DFT results

r²SCAN+U run on barium zinc nickel oxide Ba2ZnNiO5 (space group P-62m), neutral oxygen-site vacancy (V_O), O-rich finished: formation energy E_f = 1.0 eV
r²SCAN run on CuPdVO6 (space group P-421m), neutral O vacancy, O-rich finished: formation energy E_f = 0.3 eV
r²SCAN+rVV10 run on praseodymium nickel chloride Pr3NiCl3 (space group I4_132), neutral chlorine-site vacancy (V_Cl), Cl-rich finished: formation energy E_f = 4.5 eV
r²SCAN+rVV10 run on strontium bismuth telluride Sr9Bi2Te6 (space group P-3m1), neutral tellurium-site vacancy (V_Te), Te-rich finished: formation energy E_f = 4.3 eV
r²SCAN run on Sr6MgFe2WO14 (space group P4/n), neutral oxygen-site vacancy (V_O), O-rich finished: formation energy E_f = 1.2 eV
r²SCAN+U run on Sr2MnSbO6 (space group I4/m), neutral O vacancy, O-rich finished: formation energy E_f = 3.9 eV
r²SCAN run on Cu3HfSe4 (space group P-43m), neutral Se vacancy, Se-rich finished: formation energy E_f = 2.1 eV
r²SCAN run on copper nickel aluminum sulfide Cu4NiAl3S8 (space group P-4), neutral copper-site vacancy (V_Cu), Cu-rich finished: formation energy E_f = 0.8 eV
r²SCAN run on silver cadmium oxide Ag3CdO4 (space group P-43n), neutral oxygen-site vacancy (V_O), O-rich finished: formation energy E_f = 1.0 eV
r²SCAN+U run on FeGa(AsO4)2 (space group C2/m), neutral oxygen-site vacancy (V_O), O-rich finished: formation energy E_f = 2.3 eV
r²SCAN run on magnesium hafnium nitride MgHf5N6 (space group C2/m), neutral nitrogen-site vacancy (V_N), N-rich finished: formation energy E_f = 4.0 eV
r²SCAN+rVV10 run on silver cadmium indium selenide AgCdInSe3 (space group Cm), neutral silver-site vacancy (V_Ag), Ag-rich finished: formation energy E_f = 0.5 eV
r²SCAN run on LaMnHfTiO6 (space group P2/c), neutral oxygen-site vacancy (V_O), O-rich finished: formation energy E_f = 6.2 eV
r²SCAN+rVV10 run on Na2Ba3HgPo2Te2 (space group R-3m), neutral tellurium-site vacancy (V_Te), Te-rich finished: formation energy E_f = 3.8 eV
r²SCAN run on Li7Sr8Mg3Ga8Al14N31 (space group P1), neutral gallium-site vacancy (V_Ga), Ga-rich finished: formation energy E_f = 1.6 eV
r²SCAN run on beryllium titanium nitride BeTiN2 (space group P6_3mc), neutral nitrogen-site vacancy (V_N), N-rich finished: formation energy E_f = 3.2 eV
r²SCAN run on MgSi2C2 (space group R-3m), neutral silicon-site vacancy (V_Si), Si-rich finished: formation energy E_f = 4.7 eV
r²SCAN run on Zn2OH(OH) (space group Pmn21), neutral Zn vacancy, Zn-rich finished: formation energy E_f = 0.1 eV
r²SCAN run on KB3CN2 (space group Cmcm), neutral nitrogen-site vacancy (V_N), N-rich finished: formation energy E_f = 6.9 eV
r²SCAN+D4 run on gallium aluminum selenide GaAl2Se3 (space group C2/m), neutral selenium-site vacancy (V_Se), Se-rich finished: formation energy E_f = 3.1 eV
r²SCAN run on Cu3ZnGa2Si5AsP12 (space group P1), neutral copper-site vacancy (V_Cu), Cu-rich finished: formation energy E_f = 1.4 eV
r²SCAN+U run on α-Na2Ti3Cl8, neutral titanium-site vacancy (V_Ti), Ti-rich finished: formation energy E_f = 2.2 eV
r²SCAN run on VSiO3 (space group C2/c), neutral silicon-site vacancy (v_Si), Si-rich finished: formation energy E_f = 3.9 eV
r²SCAN+rVV10 run on rock-salt BaTe (space group Fm-3m), neutral tellurium-site vacancy (V_Te), Te-rich finished: formation energy E_f = 4.5 eV
r²SCAN run on Ti2TcPd5 intermetallic (space group Pmmm), neutral titanium-site vacancy (V_Ti), Ti-rich finished: formation energy E_f = 3.7 eV
HSE run on RbTaTeO6 (space group P-31c), neutral oxygen-site vacancy (V_O), O-rich finished: formation energy E_f = 2.3 eV
r²SCAN run on KBa3Sr4Ir4Ta4O24 (space group P-43m), neutral O vacancy, O-rich finished: formation energy E_f = 4.2 eV
r²SCAN run on Li12Cu5MgAl15Se7S25 (space group P1), neutral Al vacancy, Al-rich finished: formation energy E_f = 3.8 eV
r²SCAN run on erbium zinc selenide Er2ZnSe4 (space group R-3m), neutral selenium-site vacancy (V_Se), Se-rich finished: formation energy E_f = 3.8 eV
r²SCAN run on FeCo2NiPt2 intermetallic (space group Cmmm), neutral iron-site vacancy (V_Fe), Fe-rich finished: formation energy E_f = 2.1 eV
r²SCAN run on scandium hafnium nitride ScHf5N4 (space group C2/m), neutral nitrogen-site vacancy (V_N), N-rich finished: formation energy E_f = 4.2 eV
r²SCAN run on terbium gold thallium arsenide TbAu2TlAs2 (space group P6_3/mmc), neutral terbium-site vacancy (V_Tb), Tb-rich finished: formation energy E_f = 4.2 eV